monoclinic Ta<sub>2</sub>CuPdAl<sub>2</sub> (C2/m) | DFT-r2SCAN | mean Ta-site bond distance (CN = 16): 2.976 Å